H-terminated Ge(111) with one H per top-layer Ge atom, etch step I(g) → I (on its neighbour Ge), with the surface's Ge-Ge (the named bond) parted, which frees GeI3 (the first reaction of I• near the Ge-Ge back bond of (*Ge)GeI3), 1.25 nm^2 surface supercell by r²SCAN+rVV10 => bond distance of the new Ge–I bond in the final state 2.61 Å